First-principles data

Task: estimate the DD-r2SCAN result for Ni on Si's site in zinc-blende SiGe in F-43m (an ordered alloy, in its lowest form at each charge) (remark: the spin is unsure; not checked against measurements).
Answer: relaxation volume for q = -1, E<sub>F</sub> at the VBM -4.7 Å3, relaxation volume of the defect with charge -1, electron chemical potential at the CBM -2.0 Å3, minimum dE_f/dε over defect orientations for biaxial tensile strain in the (001) plane, q = -1, E<sub>F</sub> at the VBM -78 meV/%, upper bound over defect orientations of the formation energy change per unit tensile biaxial strain in the (001) plane, charge -1, Fermi level at VBM 88 meV/%, lowest slope of formation energy vs. tensile strain among defect orientations, uniaxial stress along [110], charge -1, Fermi level at the valence band maximum -75 meV/% and formation energy change per unit tensile strain under [110] uniaxial stress, highest value over orientations, q = -1, E<sub>F</sub> at the valence band maximum 42 meV/%

Task: estimate the HSE06 result for Au on Si's site next to interstitial Li in diamond cubic Si in Fd-3m (in its lowest form at each charge) (remark: the spin is unsure).
Answer: relaxation volume for q = +1, E<sub>F</sub> at the VBM 9.8 Å3, relaxation volume of the defect with charge +1, electron chemical potential at the CBM 7.0 Å3, dΔE_f/dε for (001) in-plane biaxial strain (positive in tension), q = +1, ε<sub>F</sub> = 0 at the VBM -75 meV/%, lowest slope of formation energy vs. tensile strain among defect orientations, uniaxial stress along [110], charge +1, Fermi level at the valence band maximum -37 meV/% and formation energy change per unit tensile strain under [110] uniaxial stress, highest value over orientations, q = +1, E<sub>F</sub> at the valence band maximum -33 meV/%

Task: estimate the HSE06 result for P on Si's site next to Ti on Si's site in 4H-SiC in P63mc (in its lowest form at each charge) (remark: not checked against measurements).
Answer: relaxation volume for q = +1, E<sub>F</sub> at the VBM 2.4 Å3, relaxation volume of the defect with charge +1, electron chemical potential at the CBM 2.8 Å3, dΔE_f/dε for (001) in-plane biaxial strain (positive in tension), q = +1, ε<sub>F</sub> = 0 at the VBM -144 meV/%, lowest slope of formation energy vs. tensile strain among defect orientations, uniaxial stress along [100], charge +1, Fermi level at the valence band maximum -77 meV/% and formation energy change per unit tensile strain under [100] uniaxial stress, highest value over orientations, q = +1, E<sub>F</sub> at the valence band maximum -44 meV/%

Task: estimate the r2SCAN result for N on Te's site next to interstitial H in ZnTe in F-43m (in its lowest form at each charge) (remark: not checked against measurements).
Answer: V<sub>rel</sub> (q = 0) -22.2 Å3, dE_f/dε for biaxial strain in the (001) plane, tension positive, q = 0 63 meV/%, rate of change of the formation energy with uniaxial-stress tensile strain along [110], q = 0, lowest value over orientations 8 meV/% and strain derivative of the defect formation energy for uniaxial stress along [110] (tensile strain positive), charge state 0, maximum over defect orientations 55 meV/%

Task: estimate the PBEsol result for helium in an interstitial position in CuAu-I ordered In<sub>0.5</sub>Ga<sub>0.5</sub>As in P-4m2 (an ordered alloy, in the lowest form on its migration path) (remark: a rival form or path lies close; not checked against measurements).
Answer: V<sub>rel</sub> (q = 0) 4.0 Å3

Q: What does DD-r2SCAN give for As on Ga's site next to Se on As's site in zinc-blende GaAs in F-43m (in its lowest form at each charge)?
A: The relaxation volume for q = +1, E<sub>F</sub> at the VBM is 11.9 Å3, the relaxation volume of the defect with charge +1, electron chemical potential at the CBM is 30.1 Å3, the dΔE_f/dε for (001) in-plane biaxial strain (positive in tension), q = +1, ε<sub>F</sub> = 0 at the VBM is -64 meV/%, the lowest slope of formation energy vs. tensile strain among defect orientations, uniaxial stress along [110], charge +1, Fermi level at the valence band maximum is -79 meV/% and the formation energy change per unit tensile strain under [110] uniaxial stress, highest value over orientations, q = +1, E<sub>F</sub> at the valence band maximum is 17 meV/%.

Task: estimate the r2SCAN result for a substitutional lanthanum impurity at the zirconium site adjacent to a substitutional strontium impurity at the hafnium site in ordered Hf<sub>0.5</sub>Zr<sub>0.5</sub>O<sub>2</sub> in Pc (an ordered alloy, in its lowest form at each charge) (remark: not checked against measurements).
Answer: V<sub>rel</sub> (q = 0) 28.4 Å3

Task: estimate the PBEsol result for tungsten in an interstitial position in rutile germanium(IV) oxide (in the lowest form on its migration path) (remark: a rival form or path lies close; not checked against measurements).
Answer: relaxation volume for q = +3, E<sub>F</sub> at the VBM 31.5 Å3 and relaxation volume of the defect with charge +3, electron chemical potential at the CBM 56.2 Å3